Calculated properties

At the r²SCAN level, Ge (Fd-3m) with O on 3.12% of the Ge sites (1.4×10²¹ cm⁻³) (periodic array of neutral dopants, at the undoped r2SCAN lattice, second-lowest competing form, site symmetry -43m) (remark: not checked against measurements) shows an energy relative to the preferred form with site symmetry mm2 of 0.34 eV, a mean nearest-neighbor distance of O of 2.230 Å and a displacement of O from the lattice site of 0.00 Å.

According to r²SCAN, the F-43m GaAs host with chlorine incorporated at 3.12% of the arsenic lattice positions (6.9×10²⁰ cm⁻³) (periodic array of neutral dopants, at the undoped r2SCAN lattice, lowest competing form, site symmetry 3m) (remark: not checked against measurements) has an energy relative to the preferred form with site symmetry mm2 of 0.35 eV, a mean nearest-neighbor distance of Cl of 2.672 Å, a shortest nearest-neighbor distance of Cl of 2.550 Å, a longest nearest-neighbor distance of Cl of 3.039 Å and a displacement of Cl from the lattice site of 1.01 Å.